Calculations on the F_O–Mg_Hf complex in monoclinic HfO2 in P2_1/c, #14 (charge 0, spin 1/2, on the O site with 3 Hf at a mean 2.08 Å, about C1 symmetry) with DD-PBE0 on HSE06 geometries (remark: this charge is never the stable one) yield a total net spin on fluorine atoms of 0.00 electrons, a total net spin on hafnium atoms of -0.03 electrons, a total net spin on magnesium atoms of 0.00 electrons and a total net spin on oxygen atoms of 1.03 electrons.